{"formula": "a Si dangling bond (backed by one Ge, one O and one Si) near the interface of HfO2/SiO2 on Si0.75Ge0.25(001) strained to Si", "case": "0.6 Å into the Si0.75Ge0.25 from interface 1, the upper (001) face of Si0.75Ge0.25 against SiO2, total charge 0, reaction: Si• + H2O → Si-OH + H", "xc": "HISS", "remark": "one path at one site in one model; the released atom ends up bonded, not free; an end point may not be fully relaxed; the path dips below its start; not checked against measurements", "energy of the initial state relative to the neutral dangling bond alone and H2O in the gas [eV]": 0.03}